Calculated properties

| compound | case | method | remark | result |
|---|---|---|---|---|
| O at an interstitial site in amorphous In-Ga-Zn oxide (In:Ga:Zn = 3:2:1 at. ratio) | site relaxing to a peroxide at q = 0, d(O–In) = 2.13, 2.27 Å on the first O and 2.23, 2.25, 2.34 Å on the second | DD-PBE0 | a learned potential made the glass; not checked against measurements, and a related check on crystals missed; a single hole may be bound too weakly; one site in one model | charge-state transition level (0/1-) under the CBM 1.02 eV; charge-state transition level (1-/2-) under the CBM 1.72 eV; charge-state transition level (0/1-) referenced to the VBM 2.31 eV; charge-state transition level (1-/2-) referenced to the VBM 1.61 eV |
| O-site N dopant in amorphous InGaZnO (In/Ga/Zn = 1/3/2) | mean value over the sites | r2SCAN meta-GGA | a learned potential made the glass; not checked against measurements, and a related check on crystals missed; the RPA puts such levels lower in energy | charge-state transition level (1+/1-) under the CBM 0.98 eV |
| oxygen vacancy, low-density amorphous InGaZnO4, 4.75 g/cc | 168-atom supercell, sample 3 | HSE06 hybrid DFT | a learned potential made the glass; not checked against measurements; the RPA puts such levels lower in energy | trap depth below E_C of the (+2/0) level, with the energetically preferred site taken for each charge 0.17 eV |
| interstitial H in amorphous In-Ga oxide (In:Ga = 2:1) | 180-atom sample no. 4 | HSE06 (relaxed in HSE06) | a learned potential made the glass; not checked against measurements; the RPA puts such levels lower in energy | thermodynamic transition level (+1/-1) below E_C (most favorable site per charge state, only hydride configurations at q = -1) -0.83 eV; trap depth below E_C of the (+1/-1) level, with the energetically preferred site taken for each charge -0.64 eV |